First-principles data

Within PBE0-D3(BJ)//ωB97X-D3(BJ), the gas-phase ligand-exchange reaction Cu(acac)2 + SiCl4 → Cu(acac)Cl + SiCl3OC(CH3)(CHC(CH3)(O)) (acac: acetylacetonate) (remark: not checked against measurements) is found to have a transition-state enthalpy (298 K, doublet, step 1 of 2) relative to infinitely separated reactants of 43.3 kJ mol⁻¹.
Within r2SCAN-D4//ωB97X-D3(BJ) (ωB97X-V for some structures), the vapor-phase ligand metathesis of WHBr4 with BH3 giving WH2Br3 and BH2Br (remark: not checked against measurements; a far lower saddle may exist; strong spin-orbit coupling is left out) is found to have a transition-state enthalpy (298 K, doublet, step 2 of 2) relative to infinitely separated reactants of -37.2 kJ mol⁻¹.